{"compound": "gas-phase reaction SnCp2 + H2O → SnCp(OH) + CpH", "method": "PBE0-D3(BJ)", "remark": "not checked against measurements; the barrier from the reactants' complex may be much higher", "activation enthalpy at 298 K (one step, from separated reactants) [kJ/mol]": 38.8, "activation entropy at 298 K and 1 bar (one step, from separated reactants) [J/(mol K)]": -141}
{"compound": "gas-phase ligand-exchange reaction MoOF₄ + SiH₂Cl₂ → MoH(O)F₃ + SiHCl₂F", "method": "PBE0-D3(BJ)//ωB97X-D3(BJ)", "remark": "not checked against measurements", "activation enthalpy at 298 K (from separated reactants, singlet path) [kJ/mol]": 70.0}
{"compound": "gas-phase reaction SiH2Br2 → SiHBr + HBr", "method": "CCSD(T)//ωB97M-V", "remark": "not checked against measurements", "activation enthalpy at 298 K (one step) [kJ/mol]": 270.8}
{"compound": "the gas-phase reaction Rh(EtCp)(C2H4)2 + NH3 → Rh(NH2)(C2H4)2 + EtCpH", "method": "CCSD(T)//PBE0-D3(BJ)", "remark": "not checked against measurements; the saddle lies below the separated products; the barrier from the reactants' complex may be much higher", "activation enthalpy at 298 K (one step, from separated reactants) [kJ/mol]": 168.8}
{"compound": "gas-phase reaction SiH3(iPr) → SiH4 + propene", "method": "ωB97M(2)//PBE0-D3(BJ)", "remark": "not checked against measurements", "activation enthalpy at 298 K (one step) [kJ/mol]": 338.2}
{"compound": "gas-phase reaction Ir(iPr-amd)3 + H2O → Ir(OH)(iPr-amd)2 + HiPr-amd", "system": "iPr-amd: N,N'-diisopropylacetamidinato", "method": "ωB97M-V//PBE0-D3(BJ)", "remark": "not checked against measurements; the saddle lies below the separated products; the barrier from the reactants' complex may be much higher", "activation enthalpy at 298 K (one step, from separated reactants) [kJ/mol]": 85.0, "Gibbs energy of activation at 298 K and 1 bar (one step, from separated reactants) [kJ/mol]": 131, "Gibbs energy of activation at 500 K and 1 bar (one step, from separated reactants) [kJ/mol]": 163, "Gibbs energy of activation at 700 K and 1 bar (one step, from separated reactants) [kJ/mol]": 195}
{"compound": "Al(CH₃)₃ + SiH₄ → Al(SiH₃)(CH₃)₂ + CH₄ (silylation, gas phase)", "method": "CCSD(T)//ωB97X-D3(BJ)", "remark": "not checked against measurements", "activation enthalpy at 298 K (from separated reactants, singlet path) [kJ/mol]": 136.4}
{"compound": "SiH₂I₂ + Si₂H₆ → SiH₃SiHI₂ + SiH₄ (silylation, gas phase)", "method": "r²SCAN-D4//ωB97X-D3(BJ)", "remark": "not checked against measurements", "activation enthalpy at 298 K (from separated reactants, singlet path) [kJ/mol]": 224.4}